Task: estimate the PBEsol result for the (110) surface of Li3Ag2 (P4/mmm) (6.7 Å film).
Answer: calculated bandgap energy 0.00 eV

Task: estimate the r2SCAN result for a 2D slab of rhombohedral MoS2 (3 layers).
Answer: calculated direct gap Eg,dir 1.731 eV

Task: estimate the PBE result for a (11-20)-oriented CNNbZr surface (P3m1) (6.2 Å film).
Answer: D(E) averaged from about 0.2 eV below to about 0.2 eV above EF 0.523 states/eV per atom

Q: What does r²SCAN+D4 give for the (001) surface of α-cristobalite SiO2 (P43212) (5.3 Å film)?
A: The calculated bandgap energy is 3.99 eV.
As measured, bulk SiO2 (amorphous, fused silica) has a band gap of 9.0 eV (298 K).

Q: What does BLYP give for AlCu2F8In (Immm)?
A: The magnetic moment is 0.01 μ_B/atom.

Task: estimate the r2SCAN result for substitutional Lu on the Sr site (Lu_Sr) in cubic Cl2Sr (1 in 16).
Answer: substitutional energy 3.65 eV

Task: estimate the PBE+D3 result for a neutral Mg-on-Te antisite (next to 3 Mg and 1 Zn) in MgZn5Se3Te3 (P3m1) (36-atom cell, from the pure elements) (remark: doubtful: it includes the strain energy of another functional's geometry).
Answer: energy of formation 3.78 eV

Q: What does PBE give for C2HfSi (Cm) (under -1.5% of biaxial strain in the (11-20) plane (on the ordered crystal's own axes))?
A: The cell length a is 5.685 Å, the lattice parameter b is 3.370 Å and the c lattice constant is 10.87 Å.

Task: estimate the PBE result for a neutral Sb vacancy (8-fold site) in Hf2GaSb3 (P-4m2) (24-atom cell, from the pure elements) (remark: doubtful: it includes the strain energy of another functional's geometry).
Answer: energy of formation 1.70 eV

Q: What does rSCAN give for the (110) surface of zinc-blende AlP (F-43m) (5.8 Å film) (remark: doubtful: it includes the strain energy of another functional's geometry)?
A: The surface energy is 1.10 J m-2.

Q: What does revTPSS give for fcc Al?
A: The D(E) averaged from about 0.4 eV below to about 0.4 eV above EF is 0.400 states/eV per atom.

Task: estimate the LDA result for CoHfNi3Si4Zr (P2).
Answer: D(E) averaged from about 0.4 eV below to about 0.4 eV above EF 0.612 states/eV per atom, spin polarization around the Fermi energy -1.66 % and maximum local spin moment 0.405 Bohr magnetons

Task: estimate the PBEsol result for a (100)-oriented NbO4V surface (Imm2) (3.9 Å film).
Answer: ionization potential (IP) 4.01 eV

Q: What does PBE give for a sheet of SnSb2Te4?
A: The ionization potential (IP) is 4.88 eV.

Q: What does PBE+D3 give for a sheet of BiSbTe3 (P2/m) (2 layers)?
A: The conduction-band effective mass is 0.09 m_e.

Task: estimate the SCAN result for the (001) surface of epsilon-FeSi (P213) (6.6 Å film) (remark: doubtful: it includes the strain energy of another functional's geometry).
Answer: surface energy 2.86 J m-2

Q: What does r2SCAN give for the (11-20) surface of BaPtZnGa (R3m) (8.8 Å film)?
A: The calculated bandgap energy is 0.00 eV.

Task: estimate the PBE result for a (0001)-oriented hexagonal La2O3 surface (12.1 Å film).
Answer: electron affinity 1.42 eV
In the lab, La2O3 (P-3m1) shows an electron affinity of 1.9 eV.

Task: estimate the PBEsol result for a neutral Zn-site vacancy (V_Zn) in SSeZn2 (P-4m2) (under -0.8% of biaxial strain in the (001) plane, 32-atom cell) (remark: doubtful: the moment doesn't fit the electron count, so bands are partly filled on this k-mesh).
Answer: calculated largest energy gap near the Fermi level 1.559 eV and calculated E_LUMO − E_HOMO 0.000 eV

Q: What does LDA give for GeO4Zr (I41/a) (remark: doubtful: it includes the strain energy of another functional's geometry)?
A: The formation energy per atom is -2.96 eV per atom.

Task: estimate the PBEsol result for substitutional Te on the As site (Te_As) in β-As2BaZn2 (I4/mmm) (1 in 10).
Answer: substitutional energy 0.27 eV

Q: What does PBE give for a neutral Mg-on-Si antisite (Mg_Si) in MgO3Si (R32) (40-atom cell, from the pure elements)?
A: The energy of formation is 4.15 eV.

Task: estimate the PBEsol result for B substituting for Sn in SnGe (F-43m) (1 in 16) (remark: doubtful).
Answer: D(E) averaged from about 0.4 eV below to about 0.4 eV above EF 0.121 states/eV per atom

Q: What does PBEsol give for a (10-10)-oriented SiSn surface (P63mc) (11.0 Å film, hydrogen-capped)?
A: The calculated bandgap energy is 0.74 eV.